Simulation summary

At the HSE level, a substitutional carbon impurity at the arsenic site in alpha-As$_2$Te$_3$ in #12 (on the 4i site with 3 Te neighbours at a mean 2.67 Å) shows a closest carbon–tellurium distance, charge state +1 of 2.04 Å, a distance of the C atom from the lattice site, charge +1 of 0.88 Å, a closest carbon–tellurium distance, charge state 0 of 2.08 Å and a distance of the C atom from the lattice site, charge 0 of 0.81 Å.